Simulation summary

crystal  symmetry  system  measured  functional  remark  result
La3Al2GaO9  P-3m1  -  -  GGA-PBE  -  conduction-band effective mass 0.60 m_e
L21 ScCu2In  -  -  -  PET-MAD-S 1.6 (machine-learned potential)  -  formation energy from the elements -0.36 eV/atom
HfSnS3Se  Cm  -  -  LDA  -  formation energy from the elements -0.99 eV/atom
akimotoite (magnesium metasilicate)  -  (0001) surface plane, 9.2 Å film  -  PBE+D3  -  E_vac − E_CBM 1.10 eV
2H-molybdenum(IV) sulfide  P63/mmc  neutral molybdenum monovacancy (V_Mo), under +2% of biaxial strain in the (0001) plane, 24-atom cell  -  r²SCAN  doubtful  total spin moment per cell 1.938 μ_B; maximum atom-resolved spin moment 0.242 μ_B
Hf2GeSiO8  I-4  substitutional indium impurity at the hafnium site (In_Hf) (site 1 of 2), 1 in 4  -  GGA-PBE  doubtful  substitution energy E_sub 7.87 eV
ZrGeO4 (zirconium germanate)  -  (001)-oriented film, about 11 Å thick, with Se for the outermost O  -  HSE06@PBE  -  calculated direct band gap 1.658 eV
(110) B1 zinc(II) oxide surface  -  6.0 Å film  -  GGA-PBEsol  -  γ_surf 1.54 J/m2
MgZnO2  P3m1  neutral Mg-on-Zn antisite (site 2 of 4), 48-atom cell  Mg0.5Zn0.5O (alloy): band gap = 4.5 eV (film)  HSE06@PBE  -  calculated largest spacing between adjacent energy levels near the Fermi level 3.340 eV; calculated HOMO-LUMO gap 3.340 eV
Hg8SeS3Te4  P3m1  -  -  Stillinger-Weber (force field)  -  bulk modulus B0 50 GPa
BeZnO2  P3m1  substitutional lithium impurity at the beryllium site (Li_Be), 1 in 9  -  PBE+D3(BJ)  doubtful  total spin moment per cell 0.008 μ_B; maximum atom-resolved spin moment 0.001 μ_B
(010) BeZn2S2Se surface  Imm2  22.2 Å film  -  GGA-PBEsol  -  γ_surf 0.56 J/m2